First-principles data

Compound; System; Method; Remark; Result
bare Ta(110); "surface Ta atom (bonded to 10 Ta, and to F of the adsorbate; level with the adsorbate-free surface's top heavy atom; one of 4 alike) beside reacted MoF6 (split into F4Mo (on Ta) and 2 × F (on Ta)), coverage 0.81 per nm²"; r2SCAN ΔSCF on r2SCAN+rVV10 geometries; "its lab check passed, but had no case like this; other products may be lower"; "BE(Ta 4f7/2) relative to the Fermi edge with single-line experimental calibration 22.10 eV; Ta 4f7/2 binding energy shift relative to the substrate peak 0.53 eV; initial-state contribution to the Ta 4f7/2 core-level shift relative to the substrate peak 0.66 eV; Ta 4f7/2 final-state shift vs. the substrate line -0.13 eV"
uncovered, distorted (100) face of TaN in its cubic phase; "surface Ta atom (bonded to 5 N, and to Cl of the adsorbate; 0.6 Å below the adsorbate-free surface's top heavy atom; one of 3 alike) beside reacted InCl3 (split into Cl2In (on Ta) and Cl (on Ta)), coverage 0.65 per nm²"; PBEsol ΔSCF on r2SCAN+rVV10 geometries; "its lab check passed, but had no case like this; the thin slab distorts; the surface is metastable, as it has a lower form; the slab is probably too thin, so it may be 0.4 eV off; its calibration, in a metal, may not carry over; other products may be lower"; BE(Ta 4f7/2) relative to the Fermi edge with single-line experimental calibration 23.89 eV